First-principles data

According to HSE06, a (100)-oriented surface of YNbSi in P4/nmm (9.9 Å thick film) has a work function φ of 3.73 eV.
According to TM, a 2D slab of CoTeI in C2/m (number of layers: 2) has a conduction band minimum below the vacuum level of 4.24 eV.
According to r2SCAN, the (311) surface of alpha′-Ag3In in Pm-3m (5.0 Å film) has a work function φ of 4.28 eV.
According to r2SCAN+D4, a Cd-for-Ga substitution (next to 1 Ga, 1 S and 2 Te) in a sheet of Ga2TeS (substitution level 1/16) has a work function φ of 5.58 eV.
At the HSE06 level, the (001) surface of TaTi2O6 in P42/mnm (13.4 Å film) (remark: doubtful: it includes the strain energy of another functional's geometry) shows a surface energy σ of 1.26 J/m².
According to PBEsol, the (110) surface of HgTl in Pm-3m (8.0 Å film) has a surface energy σ of 0.32 J/m².
At the optB86b-vdW level, a neutral Hg-site vacancy (site 2 of 2) in MgCdHgS3 in Cm (24-atom cell, chemical potentials of the pure elements) (remark: doubtful: it includes the strain energy of another functional's geometry) shows a formation energy of 2.95 eV.
At the OFR2 level, VCoAs in Pnma shows a net magnetic moment μ of 0.31 μB per atom.
At the PET-MAD-S 1.6 (machine-learned potential) level, a Cu-for-Au substitution in AuAg3 in I4/mmm (substitution level 1/8) shows a ΔE_sub of 0.57 eV.
According to r2SCAN, a (11-20)-oriented surface of LaNiCu2 in R3m (6.2 Å thick film) has a work function φ of 3.42 eV.
At the SevenNet-0 (machine-learned potential) level, FeCo4 in P-6m2 shows a Voigt–Reuss–Hill shear modulus of 54.61 GPa, a Young's modulus (Voigt–Reuss–Hill average) of 146.5 GPa, an elastic constant C11 of 222.7 GPa, an elastic constant C12 of 123.4 GPa, an elastic constant C13 of 90.17 GPa and an elastic constant C33 of 341.9 GPa.
At the HISS level, a neutral As vacancy in a sheet of Sb3AsS6 (40-atom cell) (remark: doubtful) shows a conduction band minimum below the vacuum level of 5.47 eV.
At the rev-vdW-DF2 level, Ru2AgAu3O10 in Pmm2 shows an electronic density of states near the Fermi level (within about 0.4 eV) of 0.255 states/eV per atom.
At the PBEsol level, a (110)-oriented film of Sr4Mg3Zn2 (ca. 8 Å thick, in the ordered crystal's own setting, outermost Zn sites occupied by Cd) shows a work function φ of 2.77 eV.
According to r2SCAN+SOC, a neutral Sc vacancy (12-fold site) in Sc4CoSb in C2/c (24-atom cell, from the pure elements) (remark: doubtful: it includes the strain energy of another functional's geometry) has a formation energy of 2.05 eV.
At the r2SCAN+D3(BJ)-ATM level, a 2D slab of NaH3O2 in Pbca (number of layers: 2) shows an average electron effective mass of 0.64 mₑ.